Simulation summary

tetragonal P4mm PbTiO3 (001) grown on a SrO-terminated SrRuO3(001) bottom electrode and capped with a Pd(001) top electrode, in short circuit, 17 cation planes thick, ending in TiO2, cubic perovskite SrRuO3 and fcc Pd strained to fit the film, abrupt single-domain model, polarized toward the top interface, at the interface that the polarization points away from | r2SCAN+rVV10 (remark: not checked against measurements) | number of contacts from film Ti to electrode O, normalized by interface area 6.6 per nm² | closest Ti(film)···O(electrode) contact 2.10 angstrom | average Ti(film)–O(electrode) bond length 2.10 angstrom | number of contacts from film O to electrode Sr, normalized by interface area 26.6 per nm² | closest O(film)···Sr(electrode) contact 2.62 angstrom | average O(film)–Sr(electrode) bond length 2.62 angstrom
(001)-oriented tetragonal P4mm PbTiO3 sandwiched between a SrO-terminated SrRuO3(001) bottom electrode and a SrO-terminated SrVO3(001) top electrode, electrodes shorted, 17 cation planes thick, ending in TiO2, cubic perovskite SrRuO3 and cubic perovskite SrVO3 strained to fit the film, abrupt single-domain model, polarized away from the top interface, reached by spontaneous reversal from the opposite polarity, at the interface that the polarization points away from | r2SCAN+rVV10 (remark: not checked against measurements) | number of contacts from film Ti to electrode O, normalized by interface area 6.6 per nm² | closest Ti(film)···O(electrode) contact 2.20 angstrom | average Ti(film)–O(electrode) bond length 2.20 angstrom | number of contacts from film O to electrode Sr, normalized by interface area 26.6 per nm² | closest O(film)···Sr(electrode) contact 2.59 angstrom | average O(film)–Sr(electrode) bond length 2.59 angstrom